Calculated properties

r2SCAN predicts that SrNiAu11 (C2/m) has a Ni–Au nearest-neighbor distance of 2.67 Å, a minimum Au–Au interatomic distance of 2.74 Å and a Sr–Au nearest-neighbor distance of 3.24 Å.

r2SCAN gives HfRu$_{6}$Ta$_{5}$ (Cmmm, no. 65) a Ta–Ru nearest-neighbor distance of 2.68 Å and a Hf–Ru nearest-neighbor distance of 2.77 Å.